surface step MoO2Br2* + B* → MoO2Br* + BBr* on the (321) face of molybdenum by harmonic transition-state theory on RPBE//rev-vdW-DF2 (remark: the saddle has no imaginary mode on a rigid slab; close to its periodic image, so may depend on the cell's size; the barrier may be too low, as DFT didn't follow the whole path) => log10 k_fwd (s⁻¹ per site, unit coverages) at 200 °C -2.4, log10 k_fwd (s⁻¹ per site, unit coverages) at 300 °C 0.2, log10 k_fwd (s⁻¹ per site, unit coverages) at 400 °C 2.0, 300 °C reverse rate constant per site at unit coverages, log10(k/s⁻¹) 3.2
scission of surface-bound CH3CHC(O)CHCCHCHC into surface-bound CH3CHC(O)CHC and CHCHC on Ru(0001) by harmonic transition-state theory on RPBE//rev-vdW-DF2 => base-10 logarithm of the forward reaction rate constant in s⁻¹ at 200 °C 2.5, base-10 logarithm of the forward reaction rate constant in s⁻¹ at 300 °C 4.4, base-10 logarithm of the forward reaction rate constant in s⁻¹ at 400 °C 5.7, 300 °C reverse rate constant per site at unit coverages, log10(k/s⁻¹) 5.3
elementary step SiHCl3* + * → SiHCl2* + Cl* on Rh(111) by harmonic transition-state theory on r2SCAN+rVV10//rev-vdW-DF2 (remark: the same calculation in rev-vdW-DF2 missed its lab check on barriers; it probably has a faster way to split; the slab's lower magnetic state isn't used) => base-10 logarithm of the forward reaction rate constant in s⁻¹ at 200 °C 9.6, base-10 logarithm of the forward reaction rate constant in s⁻¹ at 300 °C 10.1, base-10 logarithm of the forward reaction rate constant in s⁻¹ at 400 °C 10.4, 300 °C reverse rate constant per site at unit coverages, log10(k/s⁻¹) -6.3, log10 of the reactive sticking coefficient at 300 °C -0.1
reaction HF* + O* → OH* + F* on Ir(211) by harmonic transition-state theory on RPBE//rev-vdW-DF2 => log10 k_fwd (s⁻¹ per site, unit coverages) at 200 °C 9.5, log10 k_fwd (s⁻¹ per site, unit coverages) at 300 °C 9.7, log10 k_fwd (s⁻¹ per site, unit coverages) at 400 °C 9.9, 300 °C reverse rate constant per site at unit coverages, log10(k/s⁻¹) 7.3
the reaction TaNCl* → TaCl* + N* on N-terminated ε-TaN(10-11) by harmonic transition-state theory on optB88-vdW//rev-vdW-DF2 (remark: the same calculation in rev-vdW-DF2 missed its lab check on barriers; the saddle has no imaginary mode on a rigid slab) => base-10 logarithm of the forward reaction rate constant in s⁻¹ at 200 °C -1.0, base-10 logarithm of the forward reaction rate constant in s⁻¹ at 300 °C 1.4, base-10 logarithm of the forward reaction rate constant in s⁻¹ at 400 °C 3.2, 300 °C reverse rate constant per site at unit coverages, log10(k/s⁻¹) 8.8